First-principles data

transition-state theory on optB88-vdW//r²SCAN+rVV10 predicts that the reaction MoH2(C5H5)* + H2 → MoH3(C5H5)* + H* (with that H on an atom that held the fragment) on amorphous Si3N4 with 4.3 NH2 and 4.3 NH per nm², carrying the product of N-H* + MoCp2H2 → N-MoH2(C5H5)* + CpH (1.16 nm² periodic slab, gas held at 10 Pa) (remark: not checked against measurements; includes a rearrangement of the surface; its edge-sharing tetrahedra may be unusually reactive; one patch of a glass that a learned potential made; the slab has a lower form) has a Arrhenius activation energy of the reaction from the adsorbed state (250 °C) of 0.79 eV, a log10 of the rate constant of the reaction from the adsorbed state in s⁻¹ (250 °C) of 5.6 and a log10 of the forward rate per site in s⁻¹, ignoring the reverse reaction (250 °C) of -4.1.
transition-state theory on optB88-vdW//r²SCAN+rVV10 predicts that the reaction C3H9Si* → CH3* + C2H6Si* at a full inhibitor layer of chlorotrimethylsilane (bound by SiMe3Cl → SiC3H9* + Cl*; 2.0 per nm²) on Mo(110) (clean surface) (1.54 nm² surface unit cell) (remark: r2SCAN+rVV10 missed its lab check on layers' densities and losses; with estimated vibrations) has a Arrhenius activation energy of the forward reaction (250 °C) of 0.41 eV, a log10 of the rate constant of the forward reaction in s⁻¹ (250 °C) of 9.1 and a log10 of the forward rate per site in s⁻¹, ignoring the reverse reaction (250 °C) of 9.1.
transition-state theory on ωB97M-V//r²SCAN+rVV10 gives bis(acetylacetonato)dioxomolybdenum adsorbed on a full inhibitor layer of (dimethylamino)trimethylsilane (bound by SiMe3(NMe2) + H* → SiC3H9* + C2H7N; 2.7 per nm²) on amorphous Al2O3 with 7.2 OH per nm² (1.11 nm² cell) (remark: not checked against measurements; one patch of a glass that a learned potential made; the slab has a lower form; with estimated vibrations) a Arrhenius activation energy of molecular desorption (250 °C) of 0.87 eV, a log10 of the rate constant of molecular desorption in s⁻¹ (150 °C) of 8.1, a log10 of the rate constant of molecular desorption in s⁻¹ (250 °C) of 10.1 and a log10 of the rate constant of molecular desorption in s⁻¹ (350 °C) of 11.5.
transition-state theory on optB88-vdW//r²SCAN+rVV10 gives the reaction Hf(MeCp)2Me2 → C14H19Hf* + H* (by C-H scission; Hf(MeCp)2Me2 = dimethylbis(methylcyclopentadienyl)hafnium) at a full inhibitor layer of butanethiol (bound by BuSH → C4H9S* + ½ H2; 6.1 per nm²), less one molecule per cell, on Cu(111) (clean surface) (1.48 nm² periodic slab, gas held at 10 Pa) (remark: not checked against measurements; a product has no bond to the surface, and might desorb; an unconfirmed saddle; with estimated vibrations) a log10 of the reverse rate constant in s⁻¹ (250 °C) of 0.5.
ωB97M-V//r²SCAN+rVV10 predicts that the reaction GeCl4 → GeCl3* + Cl* on amorphous HfO2 surface bearing 6.7 OH groups per nm² (1.19 nm² surface unit cell) (remark: not checked against measurements; one patch of a glass that a learned potential made) has a reaction energy (from the separated reactants to the adsorbed products) of -1.50 eV.
HSE06-D3(BJ)//r²SCAN+rVV10 predicts that the reaction Co(C5H5)* + H2 → CoH(C5H5)* + H* (with that H on an atom that held the fragment) on Cu2O(100) with 5.6 bridging OH per nm² (a model of copper's native oxide), carrying the product of O-H* + CoCp2 → O-Co(C5H5)* + CpH (1.43 nm² surface unit cell) (remark: not checked against measurements; a bond of the adsorbed molecule is much longer than in the gas; a spin crossing wasn't calculated; the precursor's own reaction is doubtful) has an activation barrier (from the adsorbed state) of 0.39 eV.
rev-vdW-DF2//r²SCAN+rVV10 predicts that the reaction [C4H9S]* + WOCl4 → Cl* + [C4H9S]WOCl3 at a full inhibitor layer of butanethiol (bound by BuSH → C4H9S* + ½ H2; 5.6 per nm²) on bare TiN(100) surface (1.78 nm² surface unit cell) (remark: not checked against measurements; other bonds change too; the reference layer relaxed to a lower form) has a reaction energy (from the separated reactants to the separated products) of 0.76 eV.
r²SCAN+rVV10 gives the reaction Mo(NMe2)3* + H2 → MoH(NMe2)2* + HNMe2 on methylated amorphous SiO2 (a model of SiOCH), with 2.8 Si-CH3 and 1.4 OH per nm², carrying the product of O-H* + Mo(NMe2)4 → O-Mo(NMe2)3* + HNMe2 (1.45 nm² surface unit cell) (remark: not checked against measurements; a bond of the adsorbed molecule is much longer than in the gas; one patch of a glass that a learned potential made; the reference surface isn't in its lowest form; the reference surface relaxed to a lower form; the slab may have a lower form) an activation barrier (from the adsorbed state) of 1.17 eV.
transition-state theory on optB88-vdW//r²SCAN+rVV10 predicts that the reaction Hf(NMe2)4 → C8H23HfN4* + H* (by C-H scission; Hf(NMe2)4 = tetrakis(dimethylamido)hafnium) at a full inhibitor layer of phenol (bound by phenol → C6H5O* + ½ H2; 2.7 per nm²), less one molecule per cell, on W(110) (clean surface) (1.48 nm² periodic slab, gas held at 10 Pa) (remark: not checked against measurements; an unconfirmed saddle; its electronic state is in doubt; with estimated vibrations) has a Arrhenius activation energy of the reaction from the adsorbed state (250 °C) of 0.52 eV and a log10 of the rate constant of the reaction from the adsorbed state in s⁻¹ (250 °C) of 3.5.
transition-state theory on rev-vdW-DF2//r²SCAN+rVV10 predicts that the reaction C2H5S2* → C2H4 + HS* + S* at a full inhibitor layer of 1,2-ethanedithiol (bound by ethanedithiol → C2H5S2* + ½ H2; 3.2 per nm²) on Ru(0001) (clean surface) (1.57 nm² surface unit cell) (remark: r2SCAN+rVV10 missed its lab check on layers' densities and losses; with estimated vibrations) has a Arrhenius activation energy of the forward reaction (250 °C) of 0.14 eV, a log10 of the rate constant of the forward reaction in s⁻¹ (250 °C) of 12.5 and a log10 of the forward rate per site in s⁻¹, ignoring the reverse reaction (250 °C) of 12.4.